Ag3As [Pmm2] (-2% biaxial strain in the (001) plane) was studied in rev-vdW-DF2, where its mean atomic volume equals 17.9 A^3/atom.
4H-SiC [P63mc] (+2% biaxial strain in the (11-20) plane) was studied in PBEsol, where its computed minimum direct energy gap equals 3.040 eV. As measured, unstrained SiC (3C, F-43m) has a smallest direct gap of 5.8 eV (X5v-X1c critical point transition, assigned with band calculation, reflectivity).
antimony trioxide [Fdd2, #43] was studied in PBEsol+D3 (remark: doubtful: it relaxed to a cell whose proportions differ from the given one's by over 8%), where its electron effective mass m* equals 0.72 m₀.
Ti<sub>2</sub>NbVO<sub>8</sub> [Pmmm, #47] (biaxial ε<sub>∥</sub> = -1%, (100) plane) was studied in PBEsol, where its density of electronic states g(E) within roughly 0.4 eV on either side of the Fermi level equals 0.424 states/eV per atom, its degree of spin polarisation around E<sub>F</sub> equals 62.30 %, its largest atomic spin magnetic moment equals 1.253 μB, its elastic strain energy equals 2.841 meV per atom and its mean in-plane normal stress in the tension-positive convention equals -3.825 GPa.
Ge4S3Se [Cmmm] was studied in PBE (remark: without LO-TO splitting), where its highest phonon wavenumber at q = 0 (without LO–TO splitting) equals 220 cm^-1.
Within LDA (VWN), CuNi<sub>2</sub>Sn [Fm-3m, #225] is found to have a density of electronic states g(E) within roughly 0.2 eV on either side of the Fermi level of 0.528 states/eV per atom and an average Fermi velocity of 6.368 10⁵ m/s.
fluorite-type purple plague was studied in LDA (remark: without LO-TO splitting), where its highest phonon wavenumber at q = 0 (without LO–TO splitting) equals 272 cm^-1.
Within GFN1-xTB (tight binding), ordered Ge<sub>0.75</sub>Si<sub>0.25</sub> [P3m1, #156] (uniaxial strain ε = -0.5% along [0001]) is found to have an elastic strain energy of 0.230 meV per atom and a uniaxial normal stress (compression negative) of -0.615 GPa.
tetragonal BiOCl [P4/nmm] was studied in revPBE+D3(BJ), where its computed minimum direct energy gap equals 2.712 eV. In experiments on BiOCl (P4/nmm), the smallest direct gap is 3.5 eV (298 K, optical absorption).
tantalum phosphide [P-6m2, #187] (biaxial ε<sub>∥</sub> = -0.75%, (11-20) plane) was studied in r²SCAN+rVV10, where its density of electronic states g(E) within roughly 0.2 eV on either side of the Fermi level equals 0.143 states/eV per atom.
Within PBE, ZnGeAl [P4mm, #99] is found to have a density of electronic states g(E) within roughly 0.2 eV on either side of the Fermi level of 0.384 states/eV per atom and an average Fermi velocity of 9.991 10⁵ m/s.
Ba<sub>2</sub>TiRuO<sub>6</sub> [P4/mmm, #123] (biaxial ε<sub>∥</sub> = -1.5%, (001) plane) was studied in PET-OMat-S (machine-learned potential), where its mean atomic volume equals 12.9 A^3/atom.